First-principles data

Cu(P(CH3)3)(acac) adsorbed on Al-terminated θ-CuAl2(001) precovered with 10.9 Al per nm² (1.83 nm² cell, acac: acetylacetonate) was studied in rev-vdW-DF2 (remark: the surface itself rearranges; an adsorbed state may be short-lived; it may split as it lands), where its r(Cu–P) within the adsorbate equals 2.27 Å and its r(C–P) within the adsorbate equals 1.83 Å.